Simulation summary

Calculations on ordered Hf0.5Ti0.5Se2 (P21) with MS0 yield a hole effective mass m_h* harmonically averaged over directions of 0.342 mₑ and a HfSe2–TiSe2 mixing energy (P21/c endmembers as reference) of 10.12 meV/atom.
With r²SCAN+D4, we obtain for ZnMg3SeTeS2 (Pmm2) (remark: doubtful) a hole effective mass m_h* harmonically averaged over directions of 0.662 mₑ.
Calculations on CuHg2ScTe4 (Cm) with hybrid DFT (HSE06) (remark: doubtful) yield a hole effective mass m_h* harmonically averaged over directions of 0.310 mₑ.
Calculations on Mg5TeSe4 (Immm) with MGGAC yield a hole effective mass m_h* harmonically averaged over directions of 0.504 mₑ.
With r²SCAN+SOC, we obtain for SrSnPbTe3 (Imm2) a hole effective mass m_h* harmonically averaged over directions of 0.174 mₑ.
Calculations on antiperovskite Rb3OBr with GLLB-SC yield a hole effective mass m_h* harmonically averaged over directions of 1.559 mₑ.
Calculations on BeMg3Se2Te2 (Pmm2) with DFT (r2SCAN) (remark: doubtful) yield a hole effective mass m_h* harmonically averaged over directions of 0.509 mₑ.
With TASK, we obtain for Ba2CuO2F (R-3m) (remark: doubtful) a hole effective mass m_h* harmonically averaged over directions of 7.137 mₑ.
Calculations on ordered SrSe0.25S0.75 (Pm-3m) with GLLB-SC yield a hole effective mass m_h* harmonically averaged over directions of 0.623 mₑ.
With AM05, we obtain for CsRb3Pb4I12 (Pm) a hole effective mass m_h* harmonically averaged over directions of 0.761 mₑ.
Calculations on CsGaCdBr6 (P312) with DFT (PBEsol) (remark: doubtful) yield a hole effective mass m_h* harmonically averaged over directions of 1.917 mₑ.
Calculations on NaCdClBr2 (P21/m) with r²SCAN+D3(BJ)-ATM (remark: doubtful) yield a hole effective mass m_h* harmonically averaged over directions of 1.070 mₑ.
With vdW-DF2, we obtain for TiPdGe (F-43m) a hole effective mass m_h* harmonically averaged over directions of 0.865 mₑ.
With DFT (r2SCAN), we obtain for BaHBr2 (P2/m) (remark: doubtful) a hole effective mass m_h* harmonically averaged over directions of 0.982 mₑ.
Calculations on Al5As2Sb3 (I-4m2) with MS0 yield a hole effective mass m_h* harmonically averaged over directions of 0.240 mₑ.
With revTPSS, we obtain for Cs2KH6N3 (Cm) (remark: doubtful) a hole effective mass m_h* harmonically averaged over directions of 3.663 mₑ.
With DFT (PBEsol), we obtain for La2Al2Se3S (Pm) (remark: doubtful) a hole effective mass m_h* harmonically averaged over directions of 0.724 mₑ.
With AK13, we obtain for Mg6TeS4Se (Cm) (remark: doubtful) a hole effective mass m_h* harmonically averaged over directions of 1.740 mₑ.
With DFT (PBEsol), we obtain for Na2CuAg3Cl6 (C2) (remark: doubtful) a hole effective mass m_h* harmonically averaged over directions of 2.306 mₑ.
With DFT (r2SCAN), we obtain for BiSeO (I4/mmm) a hole effective mass m_h* harmonically averaged over directions of 0.628 mₑ.
With DFT (r2SCAN), we obtain for LaPdSb (F-43m) a hole effective mass m_h* harmonically averaged over directions of 0.175 mₑ, a G_VRH of 34.91 GPa, a polycrystalline Young's modulus (Hill) of 91.82 GPa, an elastic stiffness constant C11 of 144.8 GPa and an elastic stiffness constant C12 of 51.89 GPa.
With r²SCAN+D4, we obtain for Na2TlBiI6 (R3) a hole effective mass m_h* harmonically averaged over directions of 0.638 mₑ.
With rVV10, we obtain for In6Te3SeS2 (P1) a hole effective mass m_h* harmonically averaged over directions of 0.239 mₑ, a G_VRH of 13.99 GPa, a polycrystalline Young's modulus (Hill) of 35.47 GPa, a highest phonon frequency at q = 0 for the cell used in the calculation of 234.1 cm⁻¹, an In2TeSe–In2TeS mixing energy (Cm endmembers as reference) of -0.159 meV/atom and a Poisson's ratio (Voigt–Reuss–Hill average) of 0.267.
With MGGAC, we obtain for SrCaAl4O8 (F-43m) a hole effective mass m_h* harmonically averaged over directions of 2.603 mₑ.